[r²SCAN] Na₂Ho₂B₂TeO₁₀ [P2₁/c, No. 14], at 600 K: grain-interior phonon thermal conductivity parallel to a at 100 nm grain size = 1.3 W/(m·K), intragranular κ_lat along the b axis (grain size 100 nm) = 1.6 W/(m·K), κ_L along c in a single 100 nm grain = 2.0 W/(m·K)
[r2SCAN+rVV10] TiF₄ (titanium tetrafluoride) [C2/c, No. 15], at 300 K: median group velocity of heat-carrying phonons along the direction of highest thermal conductivity = 1.9 km s⁻¹, median lifetime of heat-carrying phonons along the direction of highest thermal conductivity = 2.0 ps